We ran HISS on Pt2ScZn [I4/mmm] (remark: without LO-TO splitting) and found that its highest zone-center phonon frequency is 280 cm-1. We ran PET-OMat-S+D3(BJ) (machine-learned potential) on Au3NaSe4Zr [P-43m] and found that its longitudinal speed of sound in a polycrystal is 2.590 km/s, its transverse speed of sound in a polycrystal is 0.731 km/s and its elastic Debye temperature is 83.57 K. When S2Te [C2] (at 1 GPa) is calculated with r2SCAN+rVV10, the volume is 25.5 Å³/atom. When TiSi3C4 [P3m1] (at 7.5 GPa) is calculated with DFT (LDA), the calculated smallest direct gap is 1.283 eV. When Cu3Ru [Pmmm] is calculated with DFT (PBEsol), the bulk modulus is 201 GPa. We ran DFT (PBEsol) on Al2As6GaIn3 [Pmm2] and found that its formation energy is -0.28 eV/atom. We ran PET-MAD-S 1.6 (machine-learned potential) on Ba4As9P3 [P1] and found that its transverse speed of sound in a polycrystal is 1.858 km/s and its elastic Debye temperature is 203.1 K. We ran LAK on Ge2NbSc2Ti [P-4m2] and found that its density of states within about 0.2 eV of the Fermi level is 0.688 states/eV per atom.